bare TiN(100) versus amorphous Al2O3 with 7.2 OH per nm², initial uptake of bis(ethylbenzene)molybdenum after the inhibitor acetic acid (100 Pa; a layer with a one-molecule gap in each cell wherever it stays), precursor at 10 Pa; transition-state theory on r2SCAN+rVV10 (no better than guessing on published processes) (remark: this method missed its lab check on sticking probabilities; first steps on ideal surfaces, not a film's selectivity; one patch of a glass that a learned potential made; the slab has a lower form; this approach missed its lab check on selectivity; uptake on Al2O3 is rough; uptake on TiN(100) is rough); log10 of the uptake rate ratio, TiN(100) versus Al2O3, 150 °C: -10.2; log10 of the uptake rate ratio, TiN(100) versus Al2O3, 250 °C: -8.4; log10 of the uptake rate ratio, TiN(100) versus Al2O3, 350 °C: -7.2